First-principles data

| formula | system | method | remark | result |
|---|---|---|---|---|
| bare W(110) | reaction Si(OH)(OtBu)3 → Si(OH)(OtBu)2* + OtBu* (Si(OH)(OtBu)3 = tris(tert-butoxy)(hydroxy)silane) at a full inhibitor layer of (dimethylamino)trimethylsilane (bound by SiMe3(NMe2) → SiC5H14N* + ½ H2; 2.0 per nm²), less one molecule per cell,, 1.48 nm² cell | r²SCAN+rVV10 | an unconfirmed saddle | Bader charge of the reacting Si atom at the transition state 2.07 e; Bader charge of the reacting O atom at the transition state -1.20 e |
| pristine (100) surface of TiN | Mo(CO)6 adsorbed on a full inhibitor layer of CF3COOH (bound by CF3COOH → C2O2F3* + ½ H2; 5.6 per nm²), simulation cell cross-section 1.78 nm² | r²SCAN+rVV10 | not checked against measurements | molecular adsorption energy (negative if bound) -0.35 eV |